bare Rh(111) slab, Nb atom (in Cl4Nb; bonded to 4 Cl, and to 3 Rh of the surface) of reacted NbCl5 (split into Cl4Nb (on Rh) and Cl (on Rh)), at a coverage of 1.01/nm² by r2SCAN ΔSCF on r2SCAN+rVV10 geometries (remark: not checked against measurements; other products may be lower; less sure for a transition metal in a compound) -> Nb 3d5/2 binding energy shift relative to Nb bonded to 5 Cl in gas-phase NbCl5, with the work function of the adsorbate-free surface added -4.87 eV, initial-state Nb 3d5/2 binding energy shift (vs. Nb bound to 5 Cl in gaseous NbCl5, work function of the adsorbate-free surface added) -1.67 eV, screening contribution ΔE_scr to the Nb 3d5/2 XPS shift from Nb with 5 Cl nearest neighbours in NbCl5 vapour, after adding the surface's pre-adsorption work function -3.20 eV
bare RuAl(110), Nb atom (in Cl3Nb; bonded to 3 Cl, and to 2 Ru and 2 Al of the surface) of reacted NbCl5 (split into Cl3Nb (on Al and Ru) and 2 × Cl (on Al and Ru)), coverage 1.00 per nm² by r2SCAN ΔSCF on r2SCAN+rVV10 geometries (remark: not checked against measurements; other products may be lower; less sure for a transition metal in a compound) -> Nb 3d5/2 binding energy shift relative to Nb bonded to 5 Cl in gas-phase NbCl5, with the work function of the adsorbate-free surface added -5.44 eV, initial-state Nb 3d5/2 binding energy shift (vs. Nb bound to 5 Cl in gaseous NbCl5, work function of the adsorbate-free surface added) -2.38 eV, screening contribution ΔE_scr to the Nb 3d5/2 XPS shift from Nb with 5 Cl nearest neighbours in NbCl5 vapour, after adding the surface's pre-adsorption work function -3.06 eV
amorphous SiO2 surface with OH at an areal density of 4.1 nm⁻², Nb atom (bonded to 5 Cl, and to O of the surface) of intact adsorbed NbCl5, at a coverage of 0.69/nm² by PBEsol ΔSCF on r2SCAN+rVV10 geometries (remark: not checked against measurements; one small patch, and a learned potential made the glass; the surface is metastable, as it has a lower form; less sure for a transition metal in a compound) -> niobium 3d5/2 core-electron binding energy shift (ΔCEBE) from Nb bonded to 5 Cl in gaseous NbCl5 -0.98 eV